{"formula": "zinc-blende GaP", "sg": "F-43m", "case": "Sn on P's site, charge 0, spin 1/2, about C1 symmetry, nucleus: P with 4 Ga at 2.33 to 2.37 Å, 3.97 Å from the atom with the most spin", "xc": "DD-PBE0 on HSE06 geometries", "remark": "the isotropic part lacks core polarization", "isotropic ³¹P hyperfine coupling constant [MHz]": 19.3, "³¹P anisotropic hyperfine coupling constant b (A∥ = a + 2b) [MHz]": 13.2}